compound	space group	system	functional	remark	result
SrAl<sub>2</sub>GeO<sub>6</sub>	C2/c	Al on the Ge site	r²SCAN with HSE06 band edges	further charges may be stable	transition level above valence band (0/-1) 2.15 eV; transition level below conduction band (0/-1) 3.47 eV
dicalcium hexaborate (Ca<sub>2</sub>B<sub>6</sub>O<sub>11</sub>)	P2<sub>1</sub>/c	native O interstitial	HSE06	further charges may be stable	transition level above valence band (0/-1) 2.67 eV; transition level below conduction band (0/-1) 4.85 eV; transition level above valence band (-1/-2) 3.58 eV; transition level below conduction band (-1/-2) 3.94 eV
orthorhombic potassium calcium fluoride	Pnma	native Ca interstitial	r²SCAN with HSE06 band edges	further charges may be stable	transition level above valence band (+2/+1) 7.96 eV; transition level below conduction band (+2/+1) 1.01 eV; transition level above valence band (+1/0) 8.02 eV; transition level below conduction band (+1/0) 0.94 eV
CuBeGaSe<sub>3</sub>	Cm	H in an interstitial position	r²SCAN with HSE06 band edges	-	transition level above valence band (+1/-1) 0.64 eV; transition level below conduction band (+1/-1) 1.15 eV
P<sub>4</sub>ON<sub>6</sub>	Pnnm	substitutional C impurity at the N site, site 4g at 0.1 0.14 0	HSE06	-	transition level above valence band (0/-1) 2.04 eV; transition level below conduction band (0/-1) 3.98 eV
zirconia (ZrO<sub>2</sub>)	Pca2<sub>1</sub>	vacancy on the Zr sublattice	HSE06	-	transition level above valence band (-1/-2) 1.83 eV; transition level below conduction band (-1/-2) 3.67 eV; transition level above valence band (-2/-4) 1.91 eV; transition level below conduction band (-2/-4) 3.59 eV
In4Sn3O12	P1	N on O's site, site 1a at 0.57 0.1 0.46	HSE06	further charges may be stable	transition level above valence band (+3/-1) 1.74 eV; transition level below conduction band (+3/-1) 1.01 eV
SrCa8As6	R-3	interstitial As	r²SCAN+rVV10 with HSE06 band edges	-	transition level above valence band (+1/0) 0.74 eV; transition level below conduction band (+1/0) 1.31 eV; transition level above valence band (0/-1) 0.76 eV; transition level below conduction band (0/-1) 1.29 eV; transition level above valence band (-2/-3) 1.55 eV; transition level below conduction band (-2/-3) 0.50 eV
tetragonal silicon disulfide	I-42d	substitutional F impurity at the S site	DD-RSH-CAM	-	transition level above valence band (-2/-3) 4.89 eV; transition level below conduction band (-2/-3) 0.01 eV
Cd4Te2SeS	I-42m	Te vacancy	DD-RSH-CAM	further charges may be stable	transition level above valence band (+2/0) 1.12 eV; transition level below conduction band (+2/0) 0.65 eV
bixbyite scandium oxide	-	native O interstitial	DD-RSH-CAM	-	transition level above valence band (+2/+1) 1.21 eV; transition level below conduction band (+2/+1) 6.08 eV; transition level above valence band (+1/0) 1.78 eV; transition level below conduction band (+1/0) 5.51 eV; transition level above valence band (0/-2) 3.15 eV; transition level below conduction band (0/-2) 4.14 eV
Rb2WO4	C2/m	Sr on Rb's site, site 4i at 0.34 0 0.26	r²SCAN with HSE06 band edges	-	transition level above valence band (+1/0) 5.31 eV; transition level below conduction band (+1/0) 0.86 eV; transition level above valence band (0/-1) 5.98 eV; transition level below conduction band (0/-1) 0.19 eV
Zn<sub>4</sub>V<sub>2</sub>O<sub>9</sub>	P2<sub>1</sub>	substitutional Li impurity at the Zn site, site 2a at 0.26 0.38 0.74	DD-RSH-CAM	-	transition level above valence band (+1/0) 1.32 eV; transition level below conduction band (+1/0) 4.33 eV; transition level above valence band (0/-1) 1.96 eV; transition level below conduction band (0/-1) 3.69 eV
YCo<sub>3</sub>O<sub>6</sub>	C2/m	substitutional F impurity at the O site, site 8j at 0.23 0.33 0.69	HSE06	-	transition level above valence band (+1/0) 2.59 eV; transition level below conduction band (+1/0) 1.58 eV
CaCN2	R-3m	Si on N's site	r²SCAN with HSE06 band edges	further charges may be stable	transition level above valence band (+3/+1) 1.47 eV; transition level below conduction band (+3/+1) 3.35 eV; transition level above valence band (0/-1) 2.94 eV; transition level below conduction band (0/-1) 1.88 eV
SrCaF4	R-3m	Li on Sr's site	HSE06	further charges may be stable	transition level above valence band (0/-1) 1.46 eV; transition level below conduction band (0/-1) 7.58 eV
Rb<sub>2</sub>YScTe<sub>4</sub>	P2/m	substitutional F impurity at the Te site, site 2m at 0.24 0 0.7	HSE06	-	transition level above valence band (+1/0) 1.70 eV; transition level below conduction band (+1/0) 0.06 eV
ThOSe	P4/nmm	F on O's site	HSE06	-	transition level above valence band (+1/0) 1.60 eV; transition level below conduction band (+1/0) 0.01 eV
silver tungstate (Ag<sub>2</sub>WO<sub>4</sub>)	Pnnm	vacancy on the O sublattice, site 8h at 0.19 0.42 0.26	r²SCAN with HSE06 band edges	further charges may be stable	transition level above valence band (+2/0) 1.76 eV; transition level below conduction band (+2/0) 1.14 eV; transition level above valence band (0/-1) 2.49 eV; transition level below conduction band (0/-1) 0.41 eV
CdI2-type nickel dioxide	-	substitutional Gd impurity at the Ni site	r²SCAN+rVV10 with HSE06 band edges	4f levels left out	transition level above valence band (+2/+1) 1.15 eV; transition level below conduction band (+2/+1) 1.33 eV; transition level above valence band (+1/0) 1.65 eV; transition level below conduction band (+1/0) 0.83 eV; transition level above valence band (0/-1) 1.66 eV; transition level below conduction band (0/-1) 0.82 eV
tetragonal strontium molybdate	-	substitutional N impurity at the O site	HSE06	further charges may be stable	transition level above valence band (+3/+2) 1.63 eV; transition level below conduction band (+3/+2) 3.62 eV; transition level above valence band (+2/+1) 1.78 eV; transition level below conduction band (+2/+1) 3.46 eV; transition level above valence band (+1/0) 1.98 eV; transition level below conduction band (+1/0) 3.27 eV
lithium scandate (LiScO<sub>2</sub>)	I4<sub>1</sub>/amd	substitutional Mg impurity at the Sc site	r²SCAN with HSE06 band edges	further charges may be stable	transition level above valence band (0/-1) 0.91 eV; transition level below conduction band (0/-1) 4.85 eV
Ba<sub>5</sub>Si<sub>2</sub>N<sub>6</sub>	P2<sub>1</sub>2<sub>1</sub>2<sub>1</sub>	native Si interstitial	r²SCAN with HSE06 band edges	-	transition level above valence band (+1/0) 1.79 eV; transition level below conduction band (+1/0) 0.69 eV
Ag<sub>2</sub>CdSiTe<sub>2</sub>Se<sub>2</sub>	C2	vacancy on the Ag sublattice	r²SCAN+rVV10 with HSE06 band edges	-	transition level above valence band (0/-1) 0.07 eV; transition level below conduction band (0/-1) 1.26 eV
Na<sub>4</sub>CdU<sub>3</sub>N<sub>8</sub>	R-3m	Cd on the Na site, site 3a at 0 0 0	HSE06	-	transition level above valence band (+1/0) 1.63 eV; transition level below conduction band (+1/0) 0.64 eV
rutile GeO2	P42/mnm	As on Ge's site next to a vacancy of O	HSE06	-	transition level above valence band (+3/+1) 1.50 eV; transition level below conduction band (+3/+1) 2.24 eV; transition level above valence band (+1/-1) 3.63 eV; transition level below conduction band (+1/-1) 0.11 eV
α-Al2O3	R-3c	La on Al's site next to interstitial H	PBE0	the host may rearrange around La_Al–H_i(+3)	transition level above valence band (+3/+2) 0.48 eV
Li<sub>4</sub>WO<sub>5</sub>	P-1	vacancy on the Li sublattice, site 1f at 0.5 0 0.5	r²SCAN with HSE06 band edges	-	transition level above valence band (0/-1) 1.32 eV; transition level below conduction band (0/-1) 3.74 eV
InGaS3	Cmc21	S on In's site	DD-RSH-CAM	-	transition level above valence band (+1/0) 0.96 eV; transition level below conduction band (+1/0) 2.28 eV; transition level above valence band (0/-1) 1.55 eV; transition level below conduction band (0/-1) 1.69 eV
NaLi<sub>3</sub>SiO<sub>4</sub>	I4<sub>1</sub>/a	Si on the Li site, site 16f at 0.03 0.09 0.56	DD-RSH-CAM	-	transition level above valence band (+3/+1) 6.07 eV; transition level below conduction band (+3/+1) 3.16 eV
boron suboxide (B<sub>6</sub>O)	R-3m	substitutional C impurity at the O site	r²SCAN with HSE06 band edges	further charges may be stable	transition level above valence band (0/-1) 2.12 eV; transition level below conduction band (0/-1) 0.68 eV
wurtsalt ZnZrN<sub>2</sub>	-	native N interstitial	r²SCAN with HSE06 band edges	further charges may be stable	transition level above valence band (+3/+2) 0.74 eV; transition level below conduction band (+3/+2) 2.46 eV; transition level above valence band (+2/+1) 0.91 eV; transition level below conduction band (+2/+1) 2.30 eV; transition level above valence band (+1/-1) 1.02 eV; transition level below conduction band (+1/-1) 2.18 eV